Simulation summary

## amorphous InGaZnO4, O atom (neighbours Ga at 1.92 Å (which has 4 O), Zn at 2.08 Å (4 O), Zn at 2.08 Å (4 O), In at 2.18 Å (5 O)), sample 4, generated by quenching, no defect introduced, smeared by 1 eV, energy axis anchored to the peak position measured for ZnO
LAK with a full core hole on r²SCAN geometries results
remark: not checked against measurements; a learned potential made the glass
peak cross-section of the O K-edge absorption (1st of 4 peaks): 1.05 Mb
peak cross-section of the O K-edge absorption (2nd of 4 peaks): 1.09 Mb
peak cross-section of the O K-edge absorption (3rd of 4 peaks): 0.40 Mb
peak cross-section of the O K-edge absorption (4th of 4 peaks): 0.38 Mb